Simulation summary

[HSE06] wurtzite GaN (P63mc), B on Ga's site next to Fe on Ga's site, charge -1, spin 2, about C1 symmetry, nucleus: Ga with 4 N at 1.91 to 1.97 Å, 3.23 Å from the atom with the most spin, mean of 2 alike (remark: the isotropic part lacks core polarization): principal ⁶⁹Ga hyperfine value (smallest in size) = 6.45 MHz, principal ⁶⁹Ga hyperfine value (middle in size) = 7.34 MHz, principal ⁶⁹Ga hyperfine value (largest in size) = 8.89 MHz